[r2SCAN+rVV10] Rb2Tl2GeO4 (P21/m): mean Bader charge (Rb) = 0.84 e, mean Bader charge (Tl) = 0.62 e, mean Bader charge (Ge) = 2.36 e, mean Bader charge (O) = -1.32 e
[r2SCAN] InS₂BrO₈ (C2/m): electron mass (along [101]) = 0.39 m_e, electron mass (along b) = 1.0 m_e
[r2SCAN+U] Ca₂MnInO₅ (P2₁): largest spin moment within a sphere = 3.22 μB, best other order less best altermagnet = -37 meV per magnetic atom
[r2SCAN] BaAuGa2 (Cmcm): mean Bader charge (Ba) = 1.24 e, mean Bader charge (Au) = -1.19 e, mean Bader charge (Ga) = -0.02 e
[r2SCAN+rVV10] La₂Te (I4/mmm): electrons per atom (filled shells, Te 5p) = 4.2, band centre from the Fermi level (filled shells, Te 5p) = -4.06 eV
[r2SCAN] La₂FeIr₄Ge₃ (P4̄m2): states at the Fermi level = 0.52 per eV per atom
[r2SCAN+rVV10] LiPb2GaBr6 (R3): field gradient Vzz (Li) = 0.00 ×10²¹ V/m², field gradient Vzz (Ga) = 0.26 ×10²¹ V/m², field gradient's asymmetry (Ga) = 0.00, quadrupole coupling size (Ga) = 1.09 MHz, highest NQR line (Ga) = 0.546 MHz
[r2SCAN] YCo₄In₆ (C2): nearest neighbours (Co–Co) = 2.32 Å, nearest neighbours (Co–In) = 2.57 Å, nearest neighbours (Y–Co) = 3.20 Å
[r2SCAN] Ca2AgGa2 (P4/mbm): resistivity times mean free path along worst axis = 23.6 ×10⁻¹⁶ Ω m²
[r2SCAN] Ca₆Zn₅In (Cmmm): nearest neighbours (Ca–Zn) = 3.14 Å, nearest neighbours (Ca–In) = 3.24 Å
[r2SCAN+rVV10] K₂Ho₂US₆ (C2/m): mean electron effective mass = 24.00 m_e
[r2SCAN+U] Bi₆NpO₁₂ (R3̄): energy above hull = 0.0 meV/atom, density = 9.04 g/cm³